First-principles data

According to r²SCAN, Ag6CdGa (space group P4/mmm) has a compression modulus of 97 GPa.
According to r²SCAN, tetragonal Pt₄Fe (space group I4/m) has a volume of 15 Å³/atom.
According to r²SCAN, trigonal cesium tellurite (space group P321) has a shear modulus of elasticity of 8 GPa and a Young's modulus E of 21 GPa.
According to optB86b-vdW, monoclinic NbTe₃ (space group P2₁/m) has a volume of 27 Å³/atom.